Computed values

Ta2Mn3Ge (space group P63/mmc, hexagonal) by r²SCAN -> absolute value of the spin moment μ_S at the Ta site (SOC included) 0.18 Bohr magnetons, absolute value of the spin moment μ_S at the Mn site (SOC included) 2.18 Bohr magnetons
BiCuIrO6 (space group Pc, monoclinic) by r2SCAN+U -> absolute value of the spin moment μ_S at the Cu site (SOC included) 0.73 Bohr magnetons, absolute value of the spin moment μ_S at the Ir site (SOC included) 0.67 Bohr magnetons